{"compound": "HgCd2SSe2", "space_group": "No. 8", "method": "TASK", "CBM effective mass [m_e]": 0.12}
{"compound": "MgAl2SnO6", "space_group": "P-3m1", "system": "at 4.5 GPa", "method": "PBEsol+D3", "cell volume per atom [Å³ per atom]": 10.5}
{"compound": "NiInSn", "space_group": "No. 160", "method": "DFT-r2SCAN", "cell volume per atom [Å³ per atom]": 20.2}
{"compound": "CsY5S8", "space_group": "No. 12", "system": "under biaxial strain of -2.4% in the (001) plane", "method": "DFT-r2SCAN", "cell volume per atom [Å³ per atom]": 26.6}
{"compound": "HfNi3", "space_group": "No. 59", "method": "DFT-r2SCAN", "incompressibility [GPa]": 194}
{"compound": "Cr3Au5", "space_group": "No. 65", "system": "under biaxial strain of +1.5% in the (001) plane", "method": "DFT-r2SCAN", "remark": "not the ground state", "net spin moment [Bohr magnetons per atom]": 1.60}
{"compound": "CoGaAl2", "space_group": "Cmcm", "system": "-3% biaxial strain in the (010) plane", "method": "PET-OMat-S (machine-learned potential)", "total energy per atom referenced to zero strain [meV atom⁻¹]": 14.21, "mean biaxial stress (tension positive) [GPa]": -5.546}
{"compound": "Ag2InGaO4", "space_group": "No. 164", "method": "DFT-r2SCAN", "polycrystalline shear modulus in the Voigt-Reuss-Hill approximation [GPa]": 34.85, "VRH-averaged elastic modulus E [GPa]": 96.52, "elastic stiffness c11 [GPa]": 200.7, "elastic stiffness c12 [GPa]": 89.73, "elastic stiffness c13 [GPa]": 85.31}
{"compound": "Li7Mg5Ni4Ag2", "space_group": "No. 8", "method": "HSEsol", "D(E) averaged from about 0.4 eV below to about 0.4 eV above EF [states/eV per atom]": 0.316}
{"compound": "CoRh6Pd", "space_group": "No. 123", "method": "DFT-r2SCAN", "net spin moment [Bohr magnetons per atom]": 0.08}
{"compound": "Rh3IrAl4", "space_group": "P4/mmm", "method": "SevenNet-0 (machine-learned potential)", "polycrystalline shear modulus in the Voigt-Reuss-Hill approximation [GPa]": 47.45, "VRH-averaged elastic modulus E [GPa]": 132.4, "elastic stiffness c11 [GPa]": 253.0, "elastic stiffness c12 [GPa]": 190.1, "elastic stiffness c13 [GPa]": 188.5, "elastic stiffness c33 [GPa]": 254.6}
{"compound": "NaSeO2F", "space_group": "P21/m", "method": "SevenNet-0 (machine-learned potential)", "formation energy per atom [eV/atom]": -1.51}